DFT results

| Compound | Symmetry | Functional | Result |
|---|---|---|---|
| La-Ir-Pt compound La7IrPt4 | Cm | r2SCAN | stiffness matrix element C46 2.5 GPa |
| nickel palladium arsenide (Ni2Pd4As3) | Amm2 | r2SCAN | stiffness matrix element C11 189 GPa; stiffness matrix element C12 143 GPa; stiffness matrix element C13 131 GPa; stiffness matrix element C22 199 GPa; stiffness matrix element C23 138 GPa; stiffness matrix element C33 190 GPa |
| Ba-Pd-Ag compound Ba8PdAg2 | C2/m | r2SCAN | stiffness matrix element C11 22.2 GPa; stiffness matrix element C12 10.3 GPa; stiffness matrix element C13 8.5 GPa; stiffness matrix element C22 18.8 GPa; stiffness matrix element C23 8.5 GPa; stiffness matrix element C33 23.6 GPa |
| CH3Cl3Te | P21/c | r2SCAN+rVV10 | stiffness matrix element C44 6.6 GPa; stiffness matrix element C55 5.2 GPa; stiffness matrix element C66 4.5 GPa; stiffness matrix element C15 -0.2 GPa; stiffness matrix element C25 0.5 GPa; stiffness matrix element C35 -1.5 GPa |